DFT results

According to r2SCAN, an Ag atom occupying an Au lattice site in Mg5Au (R32, No. 155) (1 out of 4) (remark: doubtful) has a density of states within about 0.4 eV of the Fermi level of 0.313 states/eV per atom.
According to LDA, HfTi3Si8 (C222, No. 21) has a density of states within about 0.4 eV of the Fermi level of 0.334 states/eV per atom.
At the rev-vdW-DF2 level, a Ni atom occupying a Fe lattice site in FeNbSe4 (P-6m2, No. 187) (1 out of 4) shows a density of states within about 0.4 eV of the Fermi level of 0.703 states/eV per atom, a spin polarisation near the Fermi level of -15.77 %, a net spin moment of the cell of 4.572 μB and a largest spin moment on one atom of 1.571 μB.
According to rSCAN, Ta2WMo2C5 (P3m1, No. 156) has a density of states within about 0.4 eV of the Fermi level of 0.393 states/eV per atom.
According to PBEsol, a neutral Hf vacancy (next to 4 N) in Hf4CN2 (Cmme) (28-atom cell) has a density of states within about 0.4 eV of the Fermi level of 0.390 states/eV per atom.
At the PBE level, InAlSn4P2 (P-6m2) shows a density of states within about 0.4 eV of the Fermi level of 0.454 states/eV per atom.
According to PBE, a Pd atom occupying a Ni lattice site (next to 10 Al and 2 Ni) in Ni3Al4 (C2/m, No. 12) (16.7% Pd-doped) has a density of states within about 0.4 eV of the Fermi level of 0.257 states/eV per atom.
At the LDA level, a vanadium atom occupying a Ti lattice site in ZrTiN2 (R-3m, No. 166) (25% V-doped) shows a density of states within about 0.4 eV of the Fermi level of 0.413 states/eV per atom and a largest spin moment on one atom of 0.000 μB.
According to PBE, C15 HfZn2 (Fd-3m) (remark: doubtful) has a density of states within about 0.4 eV of the Fermi level of 0.904 states/eV per atom.
According to LDA, In2Te3 (R-3m, No. 166) has a density of states within about 0.4 eV of the Fermi level of 0.339 states/eV per atom.
At the LAK level, hcp Zn shows a density of states within about 0.4 eV of the Fermi level of 0.167 states/eV per atom.
According to PBE, WMoN2 (P3m1) has a density of states within about 0.4 eV of the Fermi level of 0.386 states/eV per atom.
At the PBEsol level, a neutral Re vacancy in WReO6 (P4/mmm, No. 123) (32-atom supercell) (remark: doubtful) shows a density of states within about 0.4 eV of the Fermi level of 0.435 states/eV per atom.
At the PBEsol level, a neutral Hg vacancy in CaHg (Cmmm, No. 65) (+1% biaxial strain in the (110) plane, 32-atom supercell) shows a density of states within about 0.4 eV of the Fermi level of 0.619 states/eV per atom.
At the r2SCAN+D3(BJ)-ATM level, SrCuP (P6_3/mmc, No. 194) shows a density of states within about 0.4 eV of the Fermi level of 0.098 states/eV per atom.
At the PBEsol level, AuInO2 (R-3m, No. 166) shows a density of states within about 0.4 eV of the Fermi level of 0.170 states/eV per atom.